TASK run on MgIn2Se4 in Fd-3m finished: calculated energy band gap = 2.2 eV
N12 run on cubic SnTe, ε_biax = +1% in the (111) plane finished: strain energy per atom = 1.128 meV per atom, avg. in-plane stress (+ = tension) = 0.635 GPa
PET-OMat-S (machine-learned potential) run on Cu2Co in P-62m finished: Voigt–Reuss–Hill shear modulus = 40.51 GPa, modulus of elasticity (Hill average) = 111.7 GPa, C11 = 249.8 GPa, C12 = 119.8 GPa, C13 = 86.05 GPa, C33 = 303.8 GPa
PBEsol run on W3TaSi8 in P4/mmm finished: volume = 14 Å^3/atom
PET-OMat-S (machine-learned potential) run on AlGa2PSb2 in P3m1, biaxially strained by +2% in the (10-10) plane, cell otherwise fixed finished: min. optical phonon freq. at Γ (imag. as negative) = 44.90 cm⁻¹
r2SCAN+rVV10 run on Hf5Si in R32, at the lattice parameters of Ti5Si finished: density of states within about 0.2 eV of the Fermi energy = 0.624 states/eV per atom
r2SCAN run on Mg3BN3 in P4/mmm, -2.4% uniaxial strain along [001] finished: a = 3.098 angstrom, unit-cell edge length c = 7.654 angstrom, D_calc = 2.842 g cm⁻³, mean nearest-neighbour (NN) spacing = 1.733 angstrom, min. N–1NN distance = 1.336 angstrom, longest N bond length in the first coordination shell = 2.191 angstrom; vs measured: Mg3BN3 (hexagonal, Mg3BN3(I), low-pressure phase, P63/mmc): density 2.39 g/cm³
r2SCAN run on TiScP2 in R-3m, P = 5 GPa (remark: without LO-TO splitting) finished: ω_max(Γ) = 388 cm⁻¹
SOGGA run on CsHF in C2/m, at 4.5 GPa finished: volume = 18 Å^3/atom
LAK run on HgZrS2 in R-3m finished: electron effective mass = 0.43 m0
TASK run on Cd5SSe2Te2 in R3m finished: calculated minimum direct energy gap = 1.394 eV
HSE06 run on MgIr2In in P4/mmm finished: density of states within about 0.2 eV of the Fermi energy = 0.218 states/eV per atom, mean Fermi speed = 10.44 10⁵ m/s
B3PW91 run on HfBr4 in P2/c finished: calculated energy band gap = 4.8 eV
HSE06 run on TiNb in Cmmm, at the lattice parameters of NbAl finished: density of states within about 0.2 eV of the Fermi energy = 1.128 states/eV per atom, mean Fermi speed = 4.571 10⁵ m/s
OFR2 run on Hf3CP2 in Immm finished: density of states within about 0.2 eV of the Fermi energy = 0.343 states/eV per atom
LMBJ run on ZnBe2Se2Te in I-4m2 finished: electron effective mass = 0.43 m0
PBEsol run on ZrNbSi2Sb2 in P4mm finished: volume = 19 Å^3/atom
HSE06 run on Ni2YMg2 in I4/mmm finished: calculated energy band gap = 0.0 eV
LDA run on AlGa3Sb3As in Cm finished: formation energy per atom = -0.2 eV per atom
r2SCAN run on RhScGe in P-62m, at the lattice parameters of ScCuGe finished: mean nearest-neighbour (NN) spacing = 2.598 angstrom, average distance from the Rh site to its 12 nearest neighbors = 2.823 angstrom
r2SCAN run on chalcopyrite MgSiAs2, biaxially strained by -3% in the (110) plane, cell otherwise fixed finished: strain energy per atom = 20.86 meV per atom, avg. in-plane stress (+ = tension) = -4.992 GPa
HSE06 run on Mn8C3N in C2/m (remark: doubtful) finished: total magnetic moment per atom = 2.1 μB per atom
LDA run on PbSrBa2Se4 in P2/m finished: elastic-constant Debye temperature T_D = 223.8 K
MGGAC run on Al2AsSbO8 in Cmmm finished: electron effective mass = 0.34 m0